First-principles data

crystal	case	method	remark	result
amorphous HfO2 with 6.7 OH per nm²	reaction O-H* + CoCp(CO)2 → O-Co(CO)2* + CpH (CoCp(CO)2 = dicarbonyl(cyclopentadienyl)cobalt), 1.19 nm² cell, gas at 10 Pa	transition-state theory on rev-vdW-DF2//r2SCAN+rVV10	this method missed its lab check on sticking probabilities; one patch of a glass that a learned potential made; other bonds change too; the saddle may be that of another motion; with estimated vibrations	log10 of the forward rate constant from the adsorbed state (s⁻¹) at 250 °C -4.1
bare W(110)	reaction MoOF4 → MoF4* + O* at a full inhibitor layer of aniline (bound by aniline → C6H6N* + ½ H2; 2.7 per nm²), less one molecule per cell,, 1.48 nm² cell	optB88-vdW//r2SCAN+rVV10	not checked against measurements; from a constrained structure, not a true saddle	transition-state level, with the zero of energy at the separated reactants -4.10 eV; inhibitor-induced shift in transition-state energy (inhibited minus uninhibited surface, each at its best site) -0.46 eV
clean TiN (100) facet	reaction [C6H6N]* + W(CO)6 → [C6H6N]W(CO)5* + CO at a full inhibitor layer of aniline (bound by aniline → C6H6N* + ½ H2; 4.5 per nm²), 1.78 nm² cell	optB88-vdW//r2SCAN+rVV10	not checked against measurements; from a constrained structure, not a true saddle	transition-state level, with the zero of energy at the separated reactants 5.12 eV
model Ru native oxide: disordered RuO₂ overlayer on Ru(0001), 3.8 OH per nm²	bis(ethylcyclopentadienyl)ruthenium adsorbed on a full inhibitor layer of bis(dimethylamino)dimethylsilane (bound by SiMe2(NMe2)2 + H* → SiC4H12N* + C2H7N; 1.9 per nm²), 1.57 nm² cell	transition-state theory on rev-vdW-DF2//r2SCAN+rVV10	not checked against measurements; its electronic state is in doubt; one patch of a glass that a learned potential made; with estimated vibrations	Arrhenius parameter Ea of molecular desorption at 250 °C 0.56 eV; log10 of the molecular desorption rate constant in s⁻¹ at 150 °C 11.5; log10 of the molecular desorption rate constant in s⁻¹ at 250 °C 12.8
clean Mo(110)	reaction MoF6 → MoF5* + F* at a full inhibitor layer of 3-hexyne (bound by hexyne → C6H9* + ½ H2; 3.3 per nm²), 1.54 nm² cell, gas at 10 Pa	transition-state theory on r2SCAN+rVV10	not checked against measurements; from a constrained structure, not a true saddle; the adsorbed precursor is ionized, so this holds only at about one per cell; the rate leaves out the wait in a deeper state, so may be far too fast; the top may be a constrained point on the way into the layer; with estimated vibrations	Arrhenius activation energy of the reaction from the adsorbed state at 400 °C 0.73 eV; log10 of the site-normalised forward rate (s⁻¹) at 400 °C, reverse step neglected 4.1
clean Ru(0001)	reaction [C4H9S]* + Ta(NtBu)(NMe2)3 → NMe2* + [C4H9S]Ta(NtBu)(NMe2)2 (Ta(NtBu)(NMe2)3 = (tert-butylimido)tris(dimethylamido)tantalum) at a full inhibitor layer of butanethiol (bound by BuSH → C4H9S* + ½ H2; 5.7 per nm²), less one molecule per cell,, 1.57 nm² cell	optB88-vdW//r2SCAN+rVV10	not checked against measurements; from a constrained structure, not a true saddle	transition-state level, with the zero of energy at the separated reactants 4.26 eV; activation energy from the adsorbed state 5.29 eV
wurtzite CoO(0001) with 5.7 bridging OH per nm² (a model of native cobalt oxide)	reaction C4H12NOSi* + H2 → C4H13NOSi + H* at a full inhibitor layer of bis(dimethylamino)dimethylsilane (bound by SiMe2(NMe2)2 + H* → SiC4H12N* + C2H7N; 2.8 per nm²), 1.40 nm² cell	r2SCAN+rVV10	-	qB(reacting O, TS) from Bader charge analysis -1.48 e
dried amorphous SiO2, with strained, exposed Si and 1.4 free OH per nm²	reaction O-H* + Hf(MeCp)2Me(OMe) → O-Hf(MeCp)2Me* + MeOH (Hf(MeCp)2Me(OMe) = methoxo(methyl)bis(methylcyclopentadienyl)hafnium), 1.45 nm² cell, gas at 10 Pa	transition-state theory on HSE06-D3(BJ)//r2SCAN+rVV10	r2SCAN+rVV10 missed its lab check on sticking probabilities; one patch of a glass that a learned potential made; the slab has a lower form; with estimated vibrations	log10 of the forward rate constant from the adsorbed state (s⁻¹) at 250 °C -0.6
hydroxylated monoclinic ZrO2(-111), with 4.5 bridging OH per nm², carrying the product of O-H* + Ru(cymene)(chd) → O-Ru(cymene)(chd·H)*	reaction Ru(cymene)(chd·H)* + H2 → RuH(cymene)* + chd·H2, 1.33 nm² cell	optB88-vdW//r2SCAN+rVV10	not checked against measurements	reaction energy from the separated reactants to the adsorbed products 0.41 eV; overall reaction energy, separated reactants to separated products 1.51 eV; energy required to desorb the gaseous product 1.10 eV
clean Cu(111)	reaction C4H11O3Si* + H2O → Si(nBu)(OH)3 + OH* at a full inhibitor layer of butyltrihydroxysilane (bound by Si(nBu)(OH)3 → SiC4H11O3* + ½ H2; 5.4 per nm²), 1.48 nm² cell	r2SCAN+rVV10	this method missed its lab check on layers' densities and losses	reaction energy from the separated reactants to the adsorbed products 0.36 eV; overall reaction energy, separated reactants to separated products 1.57 eV; energy required to desorb the gaseous product 1.21 eV
clean Pt(111)	H2 adsorbed on a full inhibitor layer of pyridine (bound by pyridine → C5H4N* + ½ H2; 4.2 per nm²), 1.67 nm² cell	r2SCAN+rVV10	-	minimum distance between hydrogen atoms of the molecule and surface hydrogen atoms 2.43 Å; net Bader charge on the adsorbed molecule 0.00 e
bare Pnma-NiSi(010) (b < a, c)	reaction Hf(NMe2)4 → Hf(NMe2)3* + NMe2* (Hf(NMe2)4 = tetrakis(dimethylamido)hafnium) at a full inhibitor layer of aniline (bound by aniline → C6H6N* + H*; 2.7 per nm²), less one molecule per cell,, 1.13 nm² cell, gas at 10 Pa	transition-state theory on optB88-vdW//r2SCAN+rVV10	not checked against measurements; an unconfirmed saddle; the product can fall back, so it assumes a further step that takes 1 s; the slab has a lower form; with estimated vibrations	log10(r_net / s⁻¹) per site at 150 °C, competing reactions neglected -7.2; log10(r_net / s⁻¹) per site at 250 °C, competing reactions neglected -9.6; log10(r_net / s⁻¹) per site at 350 °C, competing reactions neglected -11.4
clean Co(0001)	reaction [C2H5O]* + MoCl5 → Cl* + [C2H5O]MoCl4* at a full inhibitor layer of ethanol (bound by EtOH → C2H5O* + ½ H2; 5.4 per nm²), less one molecule per cell,, 1.47 nm² cell, gas at 10 Pa	transition-state theory on rev-vdW-DF2//r2SCAN+rVV10	not checked against measurements; from a constrained structure, not a true saddle; its electronic state is in doubt; the reference layer relaxed to a lower form; with estimated vibrations	Arrhenius activation energy of the reaction from the adsorbed state at 400 °C 1.24 eV; log10 of the forward rate constant from the adsorbed state (s⁻¹) at 400 °C 3.9; log10 of the rate constant of the reverse reaction in s⁻¹ at 400 °C -0.6; log10 of the site-normalised forward rate (s⁻¹) at 400 °C, reverse step neglected 3.7
NH₂/NH₃-terminated AlN(0001) (75%/25% of top-layer Al sites) after N-H* + MoOCl₄ → N-MoOCl₃* + HCl	H2 adsorbed, 1.00 nm² cell	r2SCAN+rVV10	the polar slab has an unscreened field; the precursor's own reaction is doubtful	minimum distance between hydrogen atoms of the molecule and surface hydrogen atoms 2.36 Å
Cu2O(100) with 5.6 bridging OH per nm² (a model of copper's native oxide), carrying the product of O-H* + CoCp2 → O-Co(C5H5)* + CpH	reaction Co(C5H5)* + H2 → CoH(C5H5)* + H* (with that H on an atom that held the fragment), 1.43 nm² cell, gas at 10 Pa	transition-state theory on HSE06-D3(BJ)//r2SCAN+rVV10	not checked against measurements; a bond of the adsorbed molecule is much longer than in the gas; a spin crossing wasn't calculated; the precursor's own reaction is doubtful; the product can fall back, so it assumes a further step that takes 1 s	log10(r_net / s⁻¹) per site at 150 °C, competing reactions neglected -7.6; log10(r_net / s⁻¹) per site at 250 °C, competing reactions neglected -7.6; log10(r_net / s⁻¹) per site at 350 °C, competing reactions neglected -8.0; log10(r_net / s⁻¹) per site at 450 °C, competing reactions neglected -8.4
amorphous Al₂O₃ with a surface F density of 7.2 nm⁻²	reaction Ru(tmm)(CO)3 → Ru(tmm)(CO)2* + CO (Ru(tmm)(CO)3 = tricarbonyl(trimethylenemethane)ruthenium) at a full inhibitor layer of (dimethylamino)trimethylsilane (bound by SiMe3(NMe2) → SiMe3(NMe2)*; 0.9 per nm²), 1.11 nm² cell	r2SCAN+rVV10	one patch of a glass that a learned potential made; the slab has a lower form	TS bond length of the reacting Ru–F pair 2.59 Å; TS bond length of the reacting Ru–C pair 2.99 Å
a-Si₃N₄ with 4.3 NH₂/nm² and 4.3 NH/nm²	reaction [C8H17O3P]H* + HfCl4 → [C8H17O3P]HfCl3* + HCl at a full inhibitor layer of octylphosphonic acid (bound by OctPO3H2 + NH2* → PC8H18O3* + NH3; 4.3 per nm²), 1.16 nm² cell	HSE06-D3(BJ)//r2SCAN+rVV10	not checked against measurements; from a constrained structure, not a true saddle; its edge-sharing tetrahedra may be unusually reactive; one patch of a glass that a learned potential made; the slab has a lower form; the top may be a constrained point on the way into the layer	transition-state level, with the zero of energy at the separated reactants 1.06 eV
H-passivated Si(100)-2×1 with each dimer atom bonded to one H	reaction Si-H* + MoO2Cl2 → Si-MoO2Cl* + HCl (with one of its O inserted into a bond of the surface), 1.18 nm² cell, gas at 10 Pa	transition-state theory on r2SCAN+rVV10	this method missed its lab check on sticking probabilities; a lower, reacted state exists; a spin crossing wasn't calculated; a structure isn't fully relaxed; other bonds change too; the saddle may be that of another motion; with estimated vibrations	log10(r_net / s⁻¹) per site at 150 °C, competing reactions neglected -8.3; log10(r_net / s⁻¹) per site at 250 °C, competing reactions neglected -6.6; log10(r_net / s⁻¹) per site at 350 °C, competing reactions neglected -5.5; log10(r_net / s⁻¹) per site at 450 °C, competing reactions neglected -4.6
distorted bare cubic TaN(100) surface	(ethylcyclopentadienyl)(pyrrolyl)ruthenium adsorbed, 1.54 nm² cell	rev-vdW-DF2//r2SCAN+rVV10	not checked against measurements; a structure isn't fully relaxed; its electronic state is in doubt; the adsorbed molecule has a nearly broken bond; the ideal slab's distortion is peculiar to this cell	molecular adsorption energy, E(surface + molecule) − E(surface) − E(molecule) -2.93 eV
a-WO₃ with 4.1 OH/nm² (W native oxide model)	bis(ethylcyclopentadienyl)ruthenium adsorbed on a full inhibitor layer of 3-hexyne (bound by hexyne + H* → C6H11*; 2.7 per nm²), less one molecule per cell,, 1.46 nm² cell	transition-state theory on rev-vdW-DF2//r2SCAN+rVV10	not checked against measurements; one patch of a glass that a learned potential made; with estimated vibrations	Arrhenius parameter Ea of molecular desorption at 250 °C 0.73 eV; log10 of the molecular desorption rate constant in s⁻¹ at 150 °C 9.5; log10 of the molecular desorption rate constant in s⁻¹ at 250 °C 11.2; log10 of the molecular desorption rate constant in s⁻¹ at 350 °C 12.3
Si0.5Ge0.5(100)-(2×1), with one H on each dimer atom	bis(ethylcyclopentadienyl)ruthenium adsorbed, 1.22 nm² cell, gas at 10 Pa	transition-state theory on optB88-vdW//r2SCAN+rVV10	not checked against measurements; one random arrangement of the alloy	log10 of the equilibrium fractional coverage by the intact molecule at 250 °C, ignoring reactions -5.8
clean Ge(100)-p(2×2) with buckled dimers	reaction Si3H8 → SiH(SiH3)2* + H*, 1.28 nm² cell	HSE06-D3(BJ)//r2SCAN+rVV10	not checked against measurements	reaction energy from the separated reactants to the adsorbed products -2.33 eV
hydroxylated wurtzite ZnO(0001) (5.6 bridging OH/nm²)	reaction O-H* + Ru(EtCp)2 → O-Ru(EtCp)* + EtCpH (Ru(EtCp)2 = bis(ethylcyclopentadienyl)ruthenium), 1.08 nm² cell	r2SCAN+rVV10	this method missed its lab check on barriers; a higher saddle may lie on the way; the polar slab has an unscreened field	activation energy from the adsorbed state 1.91 eV; transition-state level, with the zero of energy at the separated reactants 0.75 eV
Cl-passivated Si(100)-2×1 surface (one Cl per dimer atom) relative to amorphous SiO₂ with 4.1 OH groups per nm²	initial uptake of tricarbonyl(trimethylenemethane)ruthenium with no inhibitor, precursor at 10 Pa	transition-state theory on optB88-vdW//r2SCAN+rVV10 (no better than guessing on published processes)	r2SCAN+rVV10 missed its lab check on sticking probabilities; first steps on ideal surfaces, not a film's selectivity; one patch of a glass that a learned potential made; the reference surface relaxed to a lower form; the slab has a lower form; this approach missed its lab check on selectivity	log10 uptake selectivity (rate on Cl-terminated Si over rate on SiO₂) at 150 °C -14.3